We ran DFT (LDA) on CuAgGa4As2S4 (C222) and found that its ΔE_mix vs. I-4m2 CuGa2AsS2 and I-4m2 AgGa2AsS2 is 3.108 meV per atom and its highest Gamma-point phonon wavenumber of the calculated cell is 350.5 cm⁻¹.